Simulation summary

monoclinic Sc$_2$InGaN$_4$ in C2/m, no. 12 / GGA-PBEsol / E$_{form}$ -1.00 eV/atom
Mg2PbSnS4 in Pmm2 / SCAN+rVV10 / effective mass of electrons 0.28 m₀